Simulation summary

DFT (PBEsol) run on Mo3Ti5 (Pmm2, no. 25) finished: lowest optical phonon at the zone centre (negative if imaginary) = 97.27 cm⁻¹
SevenNet-0 (machine-learned potential) run on ScSbSe (P4/nmm, no. 129) finished: volume = 24.9 Å³ per atom
GFN1-xTB (tight binding) run on Ga3BP4 (P-4m2, no. 115) finished: elastic constant C44 = 51.93 GPa, Poisson's ratio (Hill average) = 0.280, Vickers hardness (empirical estimate) = 6.581 GPa, longitudinal speed of sound in a polycrystal = 6.285 km/s, transverse speed of sound in a polycrystal = 3.476 km/s, elastic Debye temperature = 426.3 K
DFT (PBEsol) run on CaHgF4 (P4/mmm) finished: electron effective mass = 0.48 electron masses
DFT (r2SCAN) run on Mg2YNi2 (I4/mmm) finished: density of states within about 0.2 eV of the Fermi level = 0.611 states/eV per atom
hybrid DFT (HSE06) run on CdMg4O5 (I-4m2) finished: theoretical smallest direct gap = 3.343 eV
TM run on RuTi2Hf (P4/mmm, no. 123) finished: volume = 16.7 Å³ per atom
DFT (LDA) run on TlInPd2F6 (Fm-3m) finished: volume = 14.6 Å³ per atom
PET-OMat-S (machine-learned potential) run on GaAgCoSe2S (P1, no. 1) (remark: not the ground state; without LO-TO splitting) finished: highest zone-center phonon = 334 cm⁻¹
hybrid DFT (HSE06) run on FeNb3Ti2 (R-3m, no. 166) finished: volume = 16.8 Å³ per atom
r²SCAN+SOC run on Al2RhPt2Ru (P-4m2, no. 115) finished: theoretical band gap = 0.00 eV
rev-vdW-DF2 run on Al2MgSe4 (I-42m, no. 121) finished: formation energy = -1.00 eV per atom